Computed values

We ran HISS on the neutral selenium vacancy (V_Se) (site 2 of 3) in a sheet of MoSSe3W (36-atom cell) (remark: doubtful) and found that its electron affinity is 4.36 eV. We ran PBEsol on a thin (010)-oriented layer of BeS2Zn (about 7 Å thick ({110} on the underlying cubic axes)) and found that its electron affinity is 3.31 eV. When the (10-10) facet of caesium bromide (CsBr) (P63/mmc, hexagonal) (12.9 Å film) is calculated with WC, the electron affinity is 0.77 eV. When the (100) surface of AuTlS2 (P4/mbm) (3.7 Å film) is calculated with vdW-DF3-opt2, the electron affinity is 4.93 eV. We ran HSE06 on Cl6Cs2HgPd(100) (I4/mmm, tetragonal) (11.1 Å film) and found that its electron affinity is 4.32 eV. We ran r2SCAN+rVV10 on Ag2SSe2Sn(010) (Cmc21, orthorhombic) (3.6 Å film) and found that its electron affinity is 4.12 eV. We ran HISS on the (001) surface of Zr5Te4 (I4/m) (3.8 Å film) and found that its electron affinity is 3.51 eV. When a two-dimensional (2D) nanosheet of AsSbTe3 (C2/m, monoclinic) (1 layer) is calculated with HSE06+D3, the electron affinity is 4.19 eV.